DFT results

Crystal & Space group & Case & Theory & Remark & Result \\
\hline
CaGeF$_6$ & R$\bar{3}$ & - & r2SCAN+U ΔSCF, scaled to measurement & - & estimated energy of the first Ce³⁺ 4f–5d absorption band 4.54 eV \\
cesium strontium iodide (Cs$_2$SrI$_4$) & I4/mmm & - & DFT (r2SCAN) & - & theoretical E$_{gap}$ 4.33 eV \\
Fe6Si2B & P-62m & - & DFT (PBEsol) & - & bulk modulus K 218 GPa \\
silver magnesium gallium sulfide (AgMg$_2$GaS$_4$) & Pmn2$_1$ & (110) slab & DFT (r2SCAN) & on (110), next to Mg and S & r²SCAN co-adsorption energy of adjacent H$_2$ fragments 1.30 eV \\